At the LAK + Landauer transport level, C at the Σ9 (114)[1-10] symmetric tilt grain boundary in bcc Mo (interstitial, 1.19 solute atoms per nm²) (remark: the same calculation in r2SCAN missed its lab check on pure metals' clean boundaries) shows an increase in resistance-area product over the clean boundary of -0.021 fΩ m², a resistance-area product of 0.935 fΩ m², a mean reflection coefficient for electrons of 52.6 % and an area-normalised Landauer conductance, G/A of 0.5622 ×10¹⁵ S/m². According to r2SCAN + Landauer transport, Zn at the Σ9 (221)[1-10] symmetric tilt boundary in face-centred cubic Cu (substitutional (Cu replaced), solute loading 1.3 atoms per nm²) (remark: this method missed its lab check on pure metals' clean boundaries; may not be converged) has an increase in resistance-area product over the clean boundary of -0.006 fΩ m², a resistance-area product of 0.243 fΩ m², a mean reflection coefficient for electrons of 21.7 % and an area-normalised Landauer conductance, G/A of 0.8922 ×10¹⁵ S/m². According to r2SCAN + Landauer transport, W solute at the hcp Ru (21-31) twin boundary (substitutional (Ru replaced), solute loading 3.21 atoms per nm²) (remark: this method missed its lab check on pure metals' clean boundaries; may not be converged) has an increase in resistance-area product over the clean boundary of 0.079 fΩ m², a resistance-area product of 0.847 fΩ m², a mean reflection coefficient for electrons of 56.2 % and an area-normalised Landauer conductance, G/A of 0.6636 ×10¹⁵ S/m².